Calculated properties

SCAN+rVV10 gives CrAsTe(100) in No. 29 (9.4 Å thick) a net magnetization of 1.0 μB/atom. HISS predicts that AlCuNb(100) in No. 107 (4.3 Å thick) (remark: doubtful: it includes the strain energy of another functional's geometry) has a γ_surf of 2.3 J m-2. DFT-r2SCAN predicts that the Sn_Ga defect in GaGeO3 in No. 162 (x_Sn = 25%) has a theoretical widest band gap in the vicinity of the Fermi level of 1.925 eV and a theoretical occupied-unoccupied gap of 0.000 eV. r2SCAN+SOC gives the (100) surface of Pt5Zn2Al in Pbam (10.8 Å film) (remark: doubtful: it includes the strain energy of another functional's geometry) a γ_surf of 1.9 J m-2. LC-ωPBE gives a neutral Cl vacancy in TlGeVCl6 in P312 (27-atom cell) (remark: doubtful) a theoretical widest band gap in the vicinity of the Fermi level of 5.832 eV. r2SCAN+SOC gives the neutral Ga_Rh defect (4-fold site) in Ga4NiRh3Ca2 in No. 115 (30 atoms/cell) a density of electronic states g(E) within roughly 0.4 eV on either side of the Fermi level of 0.455 states/eV per atom. WC predicts that AlZnCa4(110) in No. 123 (13.0 Å thick) (remark: doubtful: it includes the strain energy of another functional's geometry) has a γ_surf of 0.7 J m-2. r2SCAN+D3(BJ)-ATM gives the neutral V_Ba defect (site 1 of 2) in Ti2ScBa3O9 in No. 164 (30 atoms/cell) a density of electronic states g(E) within roughly 0.4 eV on either side of the Fermi level of 0.307 states/eV per atom and a largest atomic spin magnetic moment of 0.803 μB. DFT-r2SCAN predicts that Tl2GaHf in No. 69 has a cell parameter a of 5.892 Å, a b of 5.896 Å, a c-axis lattice parameter of 9.935 Å, a mass density of 12.64 g cm⁻³, a mean distance to the closest neighbouring atom of 2.946 Å and an average distance between Tl and its 12 nearest neighbours of 3.144 Å. r2SCAN+D3(BJ) gives a two-dimensional structure of AlCl3 (aluminum chloride) in No. 148 (layer number N = 1) a cleavage energy E_cl of 0.2 J m-2. r2SCAN+SOC predicts that the neutral V_Zr defect (site 3 of 4) in TiZr4Hf3N8 in No. 8 (48 atoms/cell) has a density of electronic states g(E) within roughly 0.4 eV on either side of the Fermi level of 0.299 states/eV per atom. PET-OMAD-S (machine-learned potential) predicts that Pd3Se4 in No. 12 (remark: without LO-TO splitting) has a highest-frequency Γ mode without LO–TO splitting of 214 1/cm. DFT-r2SCAN predicts that CuAu2 in No. 139 has a density of electronic states g(E) within roughly 0.2 eV on either side of the Fermi level of 0.256 states/eV per atom and an average v_F of 11.07 10⁵ m/s. DFT-HSE06 gives the Cu_Ag defect in Ag2K3F7 in No. 68 (1/4 substitution) (remark: doubtful: it includes the strain energy of another functional's geometry) a substitutional energy of -3.2 eV. HSEsol gives the neutral V_Ge defect (site 3 of 4) in Ge4Bi3InTe10 in No. 6 (36 atoms/cell) (remark: doubtful: the average over energy may be far from the value at the Fermi level itself, and can even change the other way) a density of electronic states g(E) within roughly 0.4 eV on either side of the Fermi level of 0.213 states/eV per atom. DFT-PBEsol gives the Sn_Pt defect in cubic AlPt3 (1/24 substitution) a density of electronic states g(E) within roughly 0.4 eV on either side of the Fermi level of 0.429 states/eV per atom. rVV10 gives a sheet of HBiSe2O6 in Cc (3 layers) (remark: doubtful) an ionization potential of 4.9 eV. r2SCAN+D3(BJ) gives a two-dimensional structure of NiTe (nickel(II) telluride) in No. 160 (2L) a mean distance to the closest neighbouring atom of 2.468 Å, a thickness excluding van der Waals radii of 10.24 Å and a mean spacing of neighbouring layers of 6.677 Å. DFT-PBEsol predicts that CuPd2V(110) in No. 123 (7.7 Å thick) has a γ_surf of 2.1 J m-2. DFT-HSE06 predicts that the neutral V_S defect (site 2 of 3) in Cd5PbS3Te3 in No. 8 (36-atom host supercell, chemical potentials taken from the elemental phases) (remark: doubtful: it includes the strain energy of another functional's geometry) has a formation energy E_f of 3.1 eV. DFT-HSE06 gives the neutral V_Ni defect in Ni4ScLa in No. 216 (24 atoms/cell) a density of electronic states g(E) within roughly 0.4 eV on either side of the Fermi level of 0.407 states/eV per atom. DFT-PBEsol predicts that a neutral Ti vacancy in TiAgAl2 in P4/mmm (32-atom cell) has a density of electronic states g(E) within roughly 0.4 eV on either side of the Fermi level of 0.504 states/eV per atom. DFT-PBEsol predicts that the (110) surface of KLiO in Cmce (12.8 Å film) has an ionization potential of 2.7 eV. DFT-HSE06 gives the Zr_Ti defect in Al8TiHf3 in No. 160 (1/4 substitution) a substitutional energy of -0.7 eV.